{"compound": "H8TiAs2F6", "space_group": "P-3m1", "method": "SG4", "remark": "doubtful", "hole effective mass (harmonic mean over directions) [m0]": 9.282}
{"compound": "strontium indium vanadium fluoride SrInVF6", "space_group": "P312", "method": "DFT-r2SCAN", "hole effective mass (harmonic mean over directions) [m0]": 3.026, "maximum local spin moment [μB]": 1.856}
{"compound": "vanadium scandium oxide VScO3", "space_group": "P63/mmc", "method": "DFT-r2SCAN", "magnetic moment per atom [μB/atom]": 0.40}
{"compound": "ZrSi3C2Ge2", "space_group": "P-4m2", "method": "PET-MAD-S 1.6 (machine-learned potential)", "lowest ω_opt(Γ) (< 0 if imaginary) [1/cm]": 52.38}